Calculations on the etch step (*O)3SiH + HCl(g) → (*O)2SiHCl + *OH (HCl breaking the Si-O back bond) on hydroxylated (101) face of α-cristobalite (SiO2) bearing 4.9 Q³ silanols per nm² (1.63 nm² cell) with rev-vdW-DF2//r2SCAN+rVV10 (remark: r2SCAN+rVV10 missed its lab check on barriers) yield an activation energy from the adsorbed state of 1.45 eV, a ΔE‡ measured from the separated reactants of 0.97 eV and a reverse barrier height of 0.30 eV.

With rev-vdW-DF2//r2SCAN+rVV10, we obtain for the etch step (*Si)3Si(CH3) + H2O(g) → (*Si)3Si(OH) + CH4(g) (H2O replacing CH3) on Si(111), with one CH3 on each top Si atom (1.15 nm² cell) (remark: r2SCAN+rVV10 missed its lab check on barriers) an activation energy from the adsorbed state of 2.61 eV, an energy of the TS referenced to the separated reactants of 2.51 eV, an Ea,rev (from the adsorbed products) of 3.52 eV and an overall energy barrier, desorption included (largest energy rise from any state to any later state) of 2.61 eV.